First-principles data

Crystal & Symmetry & System & Method & Result \\
\hline
1T-TaSe₂–monolayer BiOI interface & - & - & r2SCAN+rVV10 & change of vacuum level on adding the sheet -0.076 eV \\
KAuAt₄O₁₂ & C2 & 197Au Mössbauer spectrum & r²SCAN & quadrupole splitting (Au) 1.75 mm/s; field gradient Vzz (Au) 16.4 ×10²¹ V/m²; field gradient's asymmetry (Au) 0.16 \\
SrAgAu & P-6m2 & - & r²SCAN & field gradient Vzz (Au) 23.1 ×10²¹ V/m²; field gradient's asymmetry (Au) 0.00; quadrupole coupling size (Au) 306 MHz; highest NQR line (Au) 153 MHz \\
VCr₃Ir₄ & I4/mmm & - & r²SCAN & quadrupole coupling size (Ir) 201 MHz; highest NQR line (Ir) 101 MHz \\
Cs₆Br₃Cl₂ & C2/m & - & r2SCAN+rVV10 & magnetic moment 0.00 μB/atom \\
Mg₁₄NiVO₁₆ & Pmmm & - & r²SCAN & Neel temperature 92 K; slowest magnon speed 1.4 km/s \\
Ba₂MgRuO₆ & Fm-3m & - & HSE06 & calculated band gap 0.82 eV \\
UAuGe & P63/mmc & - & r²SCAN & field gradient Vzz (Au) 18.9 ×10²¹ V/m²; field gradient's asymmetry (Au) 0.04; quadrupole coupling size (Au) 249 MHz; highest NQR line (Au) 125 MHz \\